{"compound": "W3MoTe8", "space_group": "Pm", "system": "Bi_Te defect (site 6 of 8), with 12.5% bismuth", "method": "optB86b-vdW", "mean density of states in a window of roughly ±0.4 eV centred on EF [states/eV per atom]": 0.374}
{"compound": "elemental silicon (Si)", "space_group": "I41/amd", "system": "O_i (q = 0) defect, +1% biaxial (001) strain, 32-atom supercell, elemental reference states", "method": "MACE-MPA-0 (machine-learned potential)", "defect formation energy [eV]": -2.5}
{"compound": "BaSr2Si6N2O12", "space_group": "P-3", "method": "MACE-MPA-0+D3(BJ) (machine-learned potential)", "formation energy [eV atom⁻¹]": -2.9}
{"compound": "CaSO4", "space_group": "F-43m", "system": "(110) surface, 9.1 Å film", "method": "DFT (PBE)", "surface energy [J/m2]": 0.4}
{"compound": "Cd3Ag3In2", "space_group": "Fmmm", "method": "r2SCAN+D3(BJ)-ATM", "theoretical electronic band gap [eV]": 0.0}
{"compound": "rhombohedral barium titanium oxide", "system": "vanadium-on-titanium substitution, substitution level 1/7", "method": "DFT (PBE)", "lattice parameter a [angstrom]": 5.733, "c [angstrom]": 7.070, "mean dopant–neighbour distance over the 3 closest atoms [angstrom]": 1.844, "ΔV/V (per-atom volumes) [%]": -0.907}
{"compound": "Hf5TiMo2N4", "space_group": "C2", "method": "DFT (r2SCAN)", "calculated density [g/cm3]": 11.51, "avg. NN distance rNN [angstrom]": 2.109, "lattice parameter a [angstrom]": 6.189, "cell parameter along the b axis [angstrom]": 8.955, "c [angstrom]": 6.188, "β angle of the conventional unit cell [degrees]": 91.27}
{"compound": "Eu3Zn6As4P2", "space_group": "C2/m", "method": "DFT (PBEsol)", "calculated density [g/cm3]": 6.660, "avg. NN distance rNN [angstrom]": 2.547, "lattice parameter a [angstrom]": 7.137, "cell parameter along the b axis [angstrom]": 12.36, "c [angstrom]": 6.840, "β angle of the conventional unit cell [degrees]": 90.11}
{"compound": "WSnTe3Se", "space_group": "C2/m", "method": "DFT (PBEsol)", "formation energy [eV atom⁻¹]": -0.1}
{"compound": "HfO2", "system": "(100) film, about 7 Å thick, with S for the outermost O", "method": "BLYP", "E_vac − EF [eV]": 3.9}
{"compound": "CdCrSe2", "space_group": "R3m", "system": "(11-20) surface, 4.2 Å film", "method": "WC", "remark": "doubtful: it includes the strain energy of another functional's geometry", "surface energy [J/m2]": 0.4}
{"compound": "In3GaAl2N6", "space_group": "Cm", "method": "DFT (PBEsol)", "Al–neighbour distance averaged over the 4 closest atoms [angstrom]": 1.953}